Simulation summary

BN (F-43m), recoiling N atom, bonded to 4 B, 184-atom cell at 0 K, kicked about 3° off [110], 33° from pointing at a bonded neighbour, on a line that passes 0.1 Å from the N atom 2.5 Å ahead, one trajectory after a recoil of 29.7 eV by RPBE on r2SCAN geometries (remark: not checked against measurements) -> excess energy of the relaxed damaged cell over the undamaged cell 14.32 eV
an N dangling bond (backed by three Ga) with S in place of the N near the interface of Si3N4 on the polar faces of GaN, 1.1 Å into the GaN from interface 2, the N face, (000-1), of GaN against Si3N4 by HSE06 (remark: one site in one model) -> net spin moment of the cell at charge 0 0.00 μ_B, length of the shortest bond formed by the S atom, with Ga, charge state 0 2.246 Å, IAO partial charge on S (charge state 0) -0.21 e
oxygen vacancy near the a-ZrO2/a-SiO2 interface, 4.1 Å deep in the a-SiO2 layer measured from interface 2, bonded to 2 Si by r2SCAN (remark: one site in one model; not converged with the cell's size; the same calculation in HSE06 missed its lab check) -> effective correlation energy U (negative for negative-U behavior), charge state +1 -1.61 eV
bare monoclinic ZrO2(001), ordered monolayer of the thiol C8H18S (R-SH → RS* + H*, R = octyl, H* on a surface anion), 3.73 molecules per nm², 1 per cell by rev-vdW-DF2 (remark: not checked against measurements; the surface may rebuild to a lower form) -> monolayer formation energy per molecule from the uncoated substrate and the vapor (negative values favorable) -2.03 eV, area-normalized reaction energy with respect to the uncoated substrate and the vapor (negative values favorable) -7.5 eV/nm²
O-vacancy defect near the Hf0.5Zr0.5O2(100) (orthorhombic)/SiO2 (amorphous) interface, 1.8 Å into the amorphous SiO2 from interface 1, total charge 0, reaction: Si-Si + HF → Si-F + H-Si by HISS (remark: one path at one site in one model; an end point may not be fully relaxed; may include a change elsewhere in the stack; not checked against measurements) -> forward barrier height 1.81 eV
the gas-phase protolysis ScCl3 + CH3C(O)OH → Sc(CH3C(O)O)Cl2 + HCl by ωB97X-D3(BJ) -> reacting Sc-Cl bond length in reactant 1 2.27 Å, Mayer bond order (MBO) of the reactive Sc–Cl bond in the first reactant 1.09, q(Sc) (Hirshfeld, reactant 1) 0.70 e, R_H–O (reacting bond in reactant 2) 0.97 Å, H-O Mayer BO (reacting bond, reactant 2) 0.95
rutile TiO2 (P42/mnm, no. 136), cobalt substitutional on titanium by HSE06 (remark: this method missed its lab check) -> highest stable charge q 1 e, lower end of the stable charge-state range -3 e
clean W(110) surface, C atom (bonded to H, 2 C and Mo; C-C 1.45 to 1.48 Å, C-Mo 2.27 Å) of intact adsorbed Mo(C6H6)2, coverage = 0.88/nm2 by PBEsol ΔSCF on r2SCAN+rVV10 geometries (remark: its lab check passed, but had no case like this; partly dissociated, with a bond stretched by over 18%) -> C 1s BE (vs. E_F, one-point calibration to experiment) 283.87 eV
amorphous 2:1:2 indium-gallium-zinc oxide, Ga atom (bonded to 4 O; 3.94 Å from the defect) at an O vacancy holding one H (charge -1; as H on metal; the missing O was bonded to 2 In and 2 Zn; nearest metals In at 2.0 Å, Zn at 2.0 Å, In at 2.1 Å, Zn at 2.3 Å and Ga at 3.4 Å) by r2SCAN (remark: such values missed their lab check; a learned potential made the glass; it may ionize in a larger cell; metals trap two of the electrons, and in HSE06 such forms are almost never as stable as charge +1) -> C_Q (e²qQ/h) of ⁷¹Ga 13.1 MHz, asymmetry parameter η of the electric field gradient tensor 0.81
In-Zn-O in the amorphous phase (In:Zn at. ratio 1:2), Zn atom (bonded to 4 O; 2.74 Å from the defect) at an O vacancy (charge 0; the missing O was bonded to 2 In and 2 Zn; nearest metals Zn at 1.7 Å, In at 2.1 Å, In at 2.1 Å, Zn at 2.7 Å and Zn at 3.3 Å) by r2SCAN (remark: not checked against measurements; a learned potential made the glass; it may ionize in a larger cell; with the core hole its sign may differ) -> Zn 1s XPS binding energy shift (initial-state approximation) referenced to the mean of all Zn sites in the defect-free film 0.12 eV, Zn 1s BE shift (initial state only, same atom, defective minus pristine) 0.11 eV
MgO, titanium–nitrogen complex (Ti_Mg–N_O), charge +2, spin 1/2, about C2v symmetry, nucleus: N with 1 Ti at 2.00 Å and 5 Mg at 2.18 to 2.25 Å, part of the defect and with the most spin by HSE06 -> ¹⁴N A-tensor eigenvalue of smallest magnitude -20.9 MHz, nitrogen-14 hyperfine interaction tensor eigenvalue with the middle absolute value -21.5 MHz, A(¹⁴N) principal value (largest in magnitude) 81.2 MHz, core-polarization correction to the ¹⁴N Fermi-contact hyperfine coupling -34.8 MHz
ordered Sc0.125Al0.875N (Cm, no. 8), iridium substitutional on scandium, ordered phase of the alloy by r2SCAN with HSE06 band edges (remark: spin-orbit coupling matters here, and is left out; less sure for a partly filled d or f shell; a charge may not be stable; an unsure finite-size correction; the carriers may be the host's own; the host's gap may be too narrow) -> (3+/2+) triple donor level above the valence band 0.13 eV, (3+/2+) triple donor level below the conduction band 5.22 eV
underdense amorphous InGaZnO4 of density 5.24 g/cm³, Zn atom (neighbours O at 1.94, 2.05 and 2.09 Å; H at 1.54 Å; nearest metal Ga at 2.70 Å; 1.54 Å from the defect) at an O vacancy with one H 2.5 Å away (charge -1; as H on metal; the missing O was bonded to 2 In and 2 Zn; the metals nearest to the vacant site are In at 1.7 Å, Zn at 1.8 Å, In at 2.1 Å, Zn at 2.3 Å and Ga at 3.4 Å) by LAK ΔSCF on r2SCAN geometries (remark: not checked against measurements; a learned potential made the glass; it may ionize in a larger cell; metals trap two of the electrons, and in HSE06 such forms are almost never as stable as charge +1; without the cell's charged background, about 0.2 eV higher per unit of positive charge) -> Zn 2p core-level shift (CLS) from the mean Zn binding energy in the pristine film -0.59 eV
Sc diffusion in bulk Al by RPBE (remark: the same calculation in r2SCAN missed its lab check) -> ΔE_sub of Sc relative to the most stable Sc state there 0.00 eV, energy of the Sc–vacancy complex on Al sites above the most stable Sc configuration there 0.57 eV
amorphous SiO2 with 4.1 OH per nm², band of the bend of OH bonded to Si (mixed with the Si-O stretch of OH bonded to Si; motion of the slab's own bonds; the 3rd highest in wavenumber of 3 such; 3 modes per cell), 1.5 nm² cell by HSE06-D3(BJ) (remark: not checked against measurements; one small patch, and a learned potential made the glass; less sure, as it couples to atoms that were held) -> IR intensity per cell with the field normal to the surface 120 km/mol
diffusion of the pair of substitutional Si and a vacancy on Hf sites along the (100) twin boundary in monoclinic HfO2, q = -4 e by HSE06 (remark: the same calculation in r2SCAN missed its lab check; no finite-size charge correction) -> migration barrier along [010] 4.32 eV, migration barrier along [001] 4.09 eV, lowest activation energy for migration along the boundary minus that in the bulk -0.23 eV